Relaxed structures from a DFT study of Ni on Ga's site at the Ga core of the 30° Shockley partial in GaP (F-43m)

They can include metastable forms and reference structures, such as a clean host or a free molecule. Learned potentials proposed many of the starting structures, and made any amorphous part.

The defect in the perfect supercell (Ga287NiP288, charge -2, net moment 1 μB), relaxed in r2SCAN:
576
Lattice="20.0321 -18.8864 0 20.0321 18.8864 0 0 0 15.4207" pbc="T T T"
P 20.029 -16.529 0
Ga 22.253 -15.739 0
P 15.578 -13.382 0
P 22.256 -13.379 0
Ga 17.803 -12.594 0
Ga 24.483 -12.588 -0.001
P 11.128 -10.231 0
P 17.803 -10.232 0
P 24.481 -10.23 0
Ga 13.353 -9.444 0
Ga 20.03 -9.444 0
P 13.354 -7.081 0
P 20.028 -7.083 0.001
P 26.7 -7.08 0.005
Ga 8.902 -6.293 0
Ga 15.579 -6.293 0
Ga 22.258 -6.298 0
P 8.903 -3.931 0
P 15.58 -3.932 0
P 22.26 -3.936 0
Ga 4.447 -3.147 0
Ga 11.128 -3.141 0
Ga 17.808 -3.145 0
P 4.451 -0.785 0
P 11.129 -0.781 0
P 17.807 -0.785 -0.001
P 24.488 -0.791 0
P 37.834 -0.795 -0.001
Ga 6.676 0.007 0
Ga 13.355 0.011 0
Ga 20.035 0.001 0
P 6.679 2.367 0
P 13.355 2.37 -0.001
P 20.033 2.361 -0.001
P 26.712 2.355 0
P 33.385 2.35 -0.001
Ga 22.26 3.147 0
Ga 28.94 3.139 -0.001
Ga 8.905 3.165 -0.001
Ga 15.58 3.164 -0.001
P 22.259 5.508 -0.001
P 28.936 5.504 0
Ga 17.803 6.307 0
Ga 24.484 6.294 0
Ga 31.161 6.291 0
P 24.484 8.656 -0.001
Ga 20.024 9.446 0
Ga 26.709 9.443 0
Ga 13.356 9.541 0
P 26.71 11.805 -0.001
Ga 15.523 12.56 0.012
Ga 22.25 12.589 -0.001
P 22.256 14.952 -0.001
Ga 20.022 18.88 -0.001
Ga 18.914 -15.743 1.927
P 18.916 -13.38 1.928
P 25.598 -13.374 1.927
Ga 14.465 -12.595 1.927
Ga 21.143 -12.592 1.927
P 14.466 -10.232 1.927
P 21.142 -10.231 1.928
P 27.827 -10.222 1.924
Ga 10.015 -9.444 1.927
Ga 16.691 -9.444 1.928
Ga 23.371 -9.443 1.927
Ga 30.06 -9.423 1.914
P 10.016 -7.081 1.927
P 16.69 -7.082 1.928
P 23.363 -7.082 1.932
P 30.058 -7.072 1.911
Ga 12.241 -6.293 1.927
Ga 18.918 -6.295 1.928
Ga 25.596 -6.301 1.924
Ga 32.316 -6.326 1.882
P 32.27 -3.952 1.917
P 5.565 -3.933 1.927
P 12.241 -3.931 1.927
P 18.919 -3.934 1.928
P 25.601 -3.938 1.928
Ga 27.84 -3.163 1.912
Ga 34.49 -3.17 1.913
Ga 7.789 -3.143 1.927
Ga 14.467 -3.142 1.927
Ga 21.149 -3.15 1.927
P 1.111 -0.788 1.927
P 7.791 -0.782 1.927
P 14.467 -0.782 1.927
P 21.147 -0.788 1.927
P 27.826 -0.795 1.926
P 34.496 -0.798 1.924
Ga 3.334 0.001 1.927
Ga 10.016 0.01 1.927
Ga 16.695 0.006 1.926
Ga 23.377 -0.004 1.926
Ga 30.058 -0.02 1.915
Ga 36.716 -0.011 1.925
P 30.049 2.35 1.926
P 3.338 2.362 1.927
P 10.017 2.369 1.926
P 16.693 2.365 1.925
P 23.373 2.358 1.927
P 36.723 2.355 1.927
Ga 25.601 3.143 1.926
Ga 32.273 3.138 1.925
Ga 5.564 3.154 1.927
Ga 12.243 3.166 1.926
Ga 18.92 3.152 1.927
P 12.242 5.522 1.923
P 18.919 5.51 1.926
P 25.598 5.506 1.927
P 32.273 5.504 1.927
Ga 7.794 6.309 1.924
Ga 14.469 6.319 1.926
Ga 21.144 6.297 1.927
Ga 27.824 6.292 1.927
P 14.465 8.67 1.919
P 21.146 8.657 1.926
P 27.823 8.655 1.927
Ga 23.369 9.443 1.927
Ga 16.689 9.452 1.931
P 16.704 11.805 1.93
P 23.372 11.805 1.926
Ga 18.916 12.585 1.932
Ga 25.595 12.592 1.927
P 18.917 14.948 1.925
Ga 21.137 15.735 1.927
Ga 28.954 -6.304 3.838
Ga 31.174 -3.164 3.84
P 20.03 -16.528 3.855
Ga 22.255 -15.738 3.855
P 15.578 -13.381 3.855
P 22.257 -13.377 3.855
Ga 17.803 -12.594 3.855
Ga 24.485 -12.587 3.854
P 11.128 -10.232 3.855
P 17.803 -10.231 3.855
P 24.485 -10.227 3.855
Ga 13.353 -9.444 3.855
Ga 20.03 -9.444 3.855
Ga 26.717 -9.438 3.851
P 13.352 -7.081 3.855
P 20.027 -7.082 3.857
P 26.713 -7.079 3.853
Ga 8.903 -6.293 3.854
Ga 15.578 -6.293 3.855
Ga 22.256 -6.297 3.857
P 8.903 -3.932 3.855
P 15.579 -3.932 3.855
P 22.259 -3.935 3.856
P 28.939 -3.939 3.852
P 35.61 -3.941 3.852
Ga 24.492 -3.153 3.853
Ga 4.449 -3.147 3.855
Ga 11.128 -3.142 3.855
Ga 17.807 -3.145 3.855
P 4.451 -0.785 3.855
P 11.129 -0.781 3.855
P 17.807 -0.785 3.854
P 24.487 -0.79 3.855
P 31.161 -0.796 3.853
P 37.835 -0.792 3.854
Ga 6.676 0.006 3.855
Ga 13.355 0.01 3.854
Ga 20.035 0.001 3.854
Ga 26.718 -0.009 3.853
Ga 33.386 -0.013 3.851
P 6.678 2.365 3.855
P 13.355 2.368 3.854
P 20.034 2.361 3.854
P 26.712 2.356 3.855
P 33.385 2.354 3.855
Ga 22.261 3.146 3.854
Ga 28.939 3.139 3.853
Ga 35.609 3.141 3.854
Ga 8.905 3.159 3.854
Ga 15.582 3.156 3.854
P 8.905 5.516 3.854
P 15.581 5.512 3.852
P 22.26 5.507 3.854
P 28.936 5.504 3.855
Ga 11.134 6.312 3.853
Ga 17.807 6.299 3.855
Ga 24.485 6.294 3.855
Ga 31.161 6.291 3.855
P 11.133 8.666 3.851
P 17.81 8.655 3.855
P 24.486 8.655 3.854
Ga 20.032 9.443 3.856
Ga 26.71 9.443 3.855
Ga 13.365 9.453 3.853
P 13.356 11.806 3.857
P 20.042 11.803 3.857
P 26.712 11.805 3.854
Ga 15.581 12.579 3.853
Ga 22.261 12.589 3.857
P 22.259 14.952 3.855
Ga 17.798 15.729 3.853
Ga 20.026 18.882 3.854
Ga 18.915 -15.742 5.783
P 18.917 -13.379 5.783
P 25.598 -13.374 5.783
Ga 14.465 -12.595 5.783
Ga 21.144 -12.591 5.783
P 14.465 -10.231 5.783
P 21.144 -10.23 5.783
P 27.826 -10.224 5.783
Ga 10.015 -9.444 5.783
Ga 16.691 -9.444 5.783
Ga 23.373 -9.442 5.783
P 10.016 -7.081 5.783
P 16.688 -7.082 5.783
P 23.372 -7.081 5.783
P 30.051 -7.078 5.783
Ga 12.24 -6.293 5.783
Ga 18.915 -6.295 5.783
Ga 25.607 -6.299 5.783
Ga 32.288 -6.305 5.783
P 5.566 -3.933 5.783
P 12.241 -3.931 5.783
P 18.918 -3.933 5.783
P 25.6 -3.937 5.783
P 32.272 -3.94 5.783
Ga 27.835 -3.159 5.783
Ga 34.499 -3.162 5.783
Ga 7.789 -3.143 5.783
Ga 14.467 -3.142 5.783
Ga 21.148 -3.149 5.783
P 1.111 -0.788 5.783
P 7.791 -0.783 5.783
P 14.467 -0.782 5.783
P 21.146 -0.787 5.783
P 27.825 -0.793 5.783
P 34.497 -0.795 5.783
Ga 3.335 0.001 5.783
Ga 10.016 0.008 5.783
Ga 16.695 0.005 5.783
Ga 23.376 -0.003 5.783
Ga 30.055 -0.012 5.783
Ga 36.72 -0.009 5.783
P 3.338 2.362 5.783
P 10.017 2.367 5.783
P 16.694 2.363 5.783
P 23.373 2.359 5.783
P 30.048 2.355 5.783
P 36.723 2.356 5.783
Ga 18.921 3.149 5.783
Ga 25.601 3.143 5.783
Ga 32.274 3.14 5.783
Ga 5.564 3.153 5.783
Ga 12.243 3.159 5.783
P 12.243 5.516 5.783
P 18.922 5.507 5.783
P 25.598 5.506 5.783
P 32.273 5.505 5.783
Ga 7.795 6.305 5.783
Ga 14.472 6.303 5.783
Ga 21.146 6.295 5.783
Ga 27.824 6.292 5.783
P 14.471 8.656 5.783
P 21.149 8.655 5.783
P 27.823 8.655 5.783
Ga 16.695 9.444 5.783
Ga 23.372 9.442 5.783
Ga 10.027 9.451 5.783
P 16.7 11.803 5.783
P 23.379 11.803 5.783
Ga 18.92 12.586 5.783
Ga 25.6 12.592 5.783
P 18.919 14.949 5.783
Ga 21.14 15.735 5.783
P 20.03 -16.528 7.71
Ga 22.255 -15.738 7.711
P 15.578 -13.381 7.71
P 22.257 -13.377 7.71
Ga 17.803 -12.594 7.71
Ga 24.485 -12.587 7.711
P 11.128 -10.232 7.71
P 17.803 -10.231 7.71
P 24.485 -10.227 7.711
Ga 13.353 -9.444 7.71
Ga 20.03 -9.444 7.71
Ga 26.717 -9.438 7.714
P 13.352 -7.081 7.711
P 20.027 -7.082 7.708
P 26.713 -7.079 7.713
Ga 8.903 -6.293 7.711
Ga 15.578 -6.293 7.711
Ga 22.256 -6.297 7.708
Ga 28.954 -6.304 7.727
P 8.903 -3.932 7.711
P 15.579 -3.932 7.71
P 22.259 -3.935 7.71
P 28.939 -3.939 7.713
P 35.61 -3.941 7.714
Ga 24.492 -3.153 7.713
Ga 31.174 -3.164 7.725
Ga 4.449 -3.147 7.71
Ga 11.128 -3.142 7.711
Ga 17.807 -3.145 7.711
P 4.451 -0.785 7.71
P 11.129 -0.781 7.711
P 17.807 -0.785 7.711
P 24.487 -0.79 7.71
P 31.161 -0.796 7.712
P 37.835 -0.792 7.711
Ga 6.676 0.006 7.71
Ga 13.355 0.01 7.711
Ga 20.035 0.001 7.711
Ga 26.718 -0.009 7.713
Ga 33.387 -0.013 7.715
P 6.678 2.365 7.711
P 13.355 2.368 7.712
P 20.034 2.361 7.711
P 26.712 2.356 7.71
P 33.385 2.354 7.711
Ga 22.261 3.147 7.711
Ga 28.939 3.139 7.713
Ga 35.609 3.141 7.711
Ga 8.905 3.159 7.711
Ga 15.582 3.156 7.711
P 8.905 5.516 7.712
P 15.581 5.512 7.713
P 22.26 5.507 7.711
P 28.936 5.504 7.711
Ga 11.134 6.312 7.713
Ga 17.807 6.299 7.71
Ga 24.485 6.294 7.711
Ga 31.161 6.291 7.711
P 11.133 8.666 7.714
P 17.81 8.655 7.71
P 24.486 8.655 7.711
Ga 20.032 9.443 7.71
Ga 26.71 9.443 7.711
Ga 13.365 9.453 7.713
P 13.356 11.806 7.708
P 20.042 11.803 7.708
P 26.712 11.805 7.712
Ga 15.581 12.579 7.712
Ga 22.261 12.589 7.708
P 22.259 14.952 7.711
Ga 17.798 15.729 7.712
Ga 20.026 18.882 7.711
Ga 18.914 -15.743 9.639
P 18.917 -13.38 9.638
P 25.598 -13.374 9.639
Ga 14.465 -12.595 9.638
Ga 21.143 -12.592 9.638
P 14.466 -10.232 9.638
P 21.142 -10.231 9.637
P 27.827 -10.222 9.642
Ga 10.015 -9.444 9.638
Ga 16.691 -9.444 9.638
Ga 23.371 -9.443 9.639
P 10.016 -7.081 9.639
P 16.691 -7.082 9.638
P 23.363 -7.082 9.634
Ga 12.241 -6.293 9.639
Ga 18.918 -6.295 9.637
Ga 25.596 -6.301 9.641
P 32.27 -3.952 9.648
P 5.565 -3.933 9.638
P 12.241 -3.931 9.638
P 18.919 -3.934 9.638
P 25.601 -3.938 9.638
Ga 7.789 -3.143 9.638
Ga 14.467 -3.142 9.638
Ga 21.149 -3.15 9.638
P 1.111 -0.788 9.639
P 7.791 -0.782 9.638
P 14.467 -0.782 9.639
P 21.147 -0.788 9.638
P 27.826 -0.795 9.639
P 34.496 -0.798 9.641
Ga 3.334 0.001 9.638
Ga 10.016 0.01 9.639
Ga 16.695 0.006 9.639
Ga 23.377 -0.004 9.639
Ga 30.059 -0.02 9.65
Ga 36.717 -0.011 9.641
P 30.049 2.35 9.639
P 3.338 2.362 9.638
P 10.017 2.369 9.639
P 16.693 2.365 9.64
P 23.373 2.358 9.638
P 36.723 2.355 9.638
Ga 25.601 3.143 9.639
Ga 32.274 3.138 9.64
Ga 5.564 3.154 9.639
Ga 12.243 3.166 9.64
Ga 18.92 3.152 9.639
P 12.242 5.522 9.643
P 18.919 5.51 9.639
P 25.598 5.506 9.638
P 32.273 5.504 9.638
Ga 7.794 6.309 9.641
Ga 14.469 6.318 9.64
Ga 21.144 6.297 9.638
Ga 27.824 6.292 9.639
P 14.465 8.67 9.647
P 21.146 8.657 9.639
P 27.823 8.655 9.638
Ga 23.369 9.443 9.638
Ga 16.689 9.452 9.634
P 16.704 11.805 9.635
P 23.373 11.805 9.639
Ga 18.916 12.585 9.633
Ga 25.595 12.592 9.639
P 18.917 14.948 9.64
Ga 21.137 15.735 9.638
Ga 30.06 -9.423 9.651
P 30.058 -7.072 9.654
Ga 32.316 -6.326 9.683
Ga 27.84 -3.163 9.653
Ga 34.49 -3.17 9.652
P 20.029 -16.529 11.566
Ga 22.253 -15.739 11.566
P 15.578 -13.382 11.566
P 22.256 -13.379 11.566
Ga 17.803 -12.594 11.566
Ga 24.483 -12.588 11.567
P 11.128 -10.231 11.566
P 17.803 -10.232 11.565
P 24.481 -10.23 11.565
Ga 13.353 -9.444 11.566
Ga 20.03 -9.444 11.565
Ga 26.71 -9.434 11.572
P 13.354 -7.081 11.566
P 20.028 -7.083 11.565
P 26.701 -7.08 11.56
Ga 8.902 -6.293 11.566
Ga 15.579 -6.293 11.566
Ga 22.258 -6.298 11.565
Ga 28.955 -6.326 11.62
P 28.947 -3.952 11.567
P 35.605 -3.952 11.574
P 8.903 -3.931 11.566
P 15.58 -3.932 11.566
P 22.26 -3.936 11.565
Ga 24.493 -3.156 11.568
Ga 31.201 -3.206 11.631
Ga 4.447 -3.147 11.566
Ga 11.128 -3.141 11.566
Ga 17.808 -3.145 11.566
P 4.451 -0.785 11.566
P 11.129 -0.781 11.566
P 17.807 -0.785 11.566
P 24.488 -0.791 11.566
P 31.164 -0.818 11.571
P 37.834 -0.795 11.567
Ga 6.676 0.007 11.566
Ga 13.355 0.011 11.566
Ga 20.035 0.001 11.566
Ga 26.72 -0.01 11.569
Ga 33.381 -0.019 11.574
P 6.679 2.367 11.566
P 13.355 2.37 11.567
P 20.033 2.361 11.566
P 26.712 2.355 11.566
P 33.385 2.35 11.566
Ga 22.26 3.147 11.566
Ga 28.94 3.139 11.567
Ga 35.608 3.139 11.567
Ga 8.905 3.165 11.566
Ga 15.58 3.164 11.567
P 8.908 5.522 11.568
P 15.578 5.52 11.569
P 22.259 5.508 11.566
P 28.936 5.504 11.566
Ga 11.133 6.337 11.57
Ga 17.803 6.307 11.566
Ga 24.484 6.294 11.566
Ga 31.161 6.291 11.566
P 11.137 8.687 11.579
P 17.802 8.662 11.567
P 24.484 8.656 11.566
Ga 20.024 9.446 11.566
Ga 26.709 9.443 11.566
Ga 13.357 9.541 11.565
P 20.03 11.806 11.567
P 26.71 11.805 11.566
P 13.308 11.875 11.649
Ga 15.523 12.56 11.553
Ga 22.25 12.589 11.566
P 22.256 14.952 11.566
Ga 17.782 15.724 11.567
Ga 20.022 18.88 11.566
Ga 18.912 -15.745 13.493
P 18.916 -13.382 13.493
P 25.598 -13.374 13.493
Ga 14.466 -12.595 13.493
Ga 21.142 -12.592 13.493
P 14.466 -10.232 13.493
P 21.141 -10.232 13.493
P 27.831 -10.216 13.493
Ga 10.015 -9.444 13.493
Ga 16.692 -9.444 13.493
Ga 23.37 -9.443 13.493
Ga 30.049 -9.346 13.493
P 10.016 -7.081 13.493
P 16.691 -7.082 13.493
P 23.365 -7.083 13.493
P 30.141 -7.011 13.493
Ni 32.273 -6.377 13.492
Ga 12.241 -6.293 13.493
Ga 18.918 -6.296 13.493
Ga 25.6 -6.305 13.493
P 32.274 -4.128 13.493
P 5.564 -3.933 13.493
P 12.242 -3.931 13.493
P 18.919 -3.934 13.493
P 25.602 -3.94 13.493
Ga 21.149 -3.15 13.493
Ga 27.844 -3.169 13.493
Ga 34.422 -3.206 13.493
Ga 7.788 -3.143 13.493
Ga 14.468 -3.142 13.493
P 1.11 -0.789 13.493
P 7.791 -0.782 13.493
P 14.468 -0.782 13.493
P 21.147 -0.788 13.493
P 27.828 -0.798 13.493
P 34.492 -0.818 13.493
Ga 3.333 0 13.493
Ga 10.016 0.012 13.493
Ga 16.695 0.007 13.493
Ga 23.377 -0.005 13.493
Ga 30.061 -0.019 13.493
Ga 36.707 -0.019 13.493
P 3.338 2.361 13.493
P 10.018 2.37 13.493
P 16.693 2.366 13.493
P 23.373 2.358 13.493
P 30.049 2.351 13.493
P 36.721 2.35 13.493
Ga 25.601 3.143 13.493
Ga 32.274 3.138 13.493
Ga 5.563 3.155 13.493
Ga 12.243 3.17 13.493
Ga 18.92 3.154 13.493
P 12.243 5.525 13.493
P 18.918 5.512 13.493
P 25.598 5.506 13.493
P 32.273 5.504 13.493
Ga 7.793 6.319 13.493
Ga 14.463 6.336 13.493
Ga 21.143 6.298 13.493
Ga 27.824 6.292 13.493
P 14.453 8.686 13.493
P 21.144 8.658 13.493
P 27.823 8.655 13.493
Ga 23.367 9.443 13.493
Ga 16.676 9.462 13.493
P 16.675 11.814 13.493
P 23.371 11.805 13.493
Ga 18.892 12.584 13.493
Ga 25.594 12.592 13.493
P 18.913 14.948 13.493
Ga 21.132 15.733 13.493
P 13.308 11.876 15.337
Ga 26.71 -9.434 15.414
Ga 28.955 -6.326 15.366
P 28.947 -3.952 15.419
P 35.605 -3.952 15.412
Ga 24.493 -3.156 15.419
Ga 31.201 -3.206 15.355
P 31.164 -0.818 15.415
Ga 26.72 -0.01 15.418
Ga 33.381 -0.019 15.412
Ga 35.608 3.139 15.419
P 8.908 5.522 15.419
P 15.578 5.52 15.417
Ga 11.133 6.337 15.416
P 11.137 8.687 15.408
P 17.802 8.662 15.419
P 20.03 11.806 15.419
Ga 17.782 15.724 15.419
